First-principles data

TaScPb2S6 [#12] by PET-OMat-S (machine-learned potential) => V/N 23.2 A^3/atom